DFT results

## bare W(110), reaction Mo(PhEt)2 → C16H19Mo* + H* (by C-H scission; Mo(PhEt)2 = bis(ethylbenzene)molybdenum) at a full inhibitor layer of trimethoxy(propyl)silane (bound by Si(nPr)(OMe)3 → SiC5H13O2* + CH2O* + ½ H2; 2.0 per nm²), less one molecule per cell,, 1.48 nm² cell, gas at 10 Pa
transition-state theory on rev-vdW-DF2//r2SCAN+rVV10 results
remark: not checked against measurements; from a constrained structure, not a true saddle; the reference layer relaxed to a lower form; with estimated vibrations
log10 of the backward rate constant (s⁻¹) at 250 °C: 7.8
log10 γ (γ = reaction probability per collision) at 250 °C: 0.0

## bare Mo(110) slab, reaction MoCl5 → MoCl4* + Cl* at a full inhibitor layer of hexafluoroacetylacetone (enol) (bound by Hhfac → C5HO2F6* + ½ H2; 2.6 per nm²), 1.54 nm² periodic slab, gas held at 10 Pa
transition-state theory on optB88-vdW//r2SCAN+rVV10 results
remark: not checked against measurements; from a constrained structure, not a true saddle; its electronic state is in doubt; the top may be a constrained point on the way into the layer; with estimated vibrations
log10 of the backward rate constant (s⁻¹) at 400 °C: 4.3

## bare Cu(111) slab, reaction Hf(NEtMe)4 → C12H31HfN4* + H* (by C-H scission; Hf(NEtMe)4 = tetrakis(ethylmethylamido)hafnium) at a full inhibitor layer of butanethiol (bound by BuSH → C4H9S* + ½ H2; 6.1 per nm²), less one molecule per cell,, 1.48 nm² periodic slab, gas held at 10 Pa
transition-state theory on r2SCAN+rVV10 results
remark: not checked against measurements; a surface atom is drawn up, over an unknown barrier; an unconfirmed saddle; with estimated vibrations
log10 of the backward rate constant (s⁻¹) at 250 °C: 9.5

## amorphous Al₂O₃ with 7.2 OH/nm², reaction [C2H3O2]* + WCl5 → Cl* + [C2H3O2]WCl4* at a full inhibitor layer of acetic acid (bound by AcOH + OH* → C2H3O2* + H2O; 5.4 per nm²), 1.11 nm² periodic slab, gas held at 10 Pa
transition-state theory on r2SCAN+rVV10 results
remark: not checked against measurements; from a constrained structure, not a true saddle; one patch of a glass that a learned potential made; other bonds change too; the reference layer relaxed to a lower form; the slab has a lower form; with estimated vibrations
log10 of the backward rate constant (s⁻¹) at 400 °C: 2.8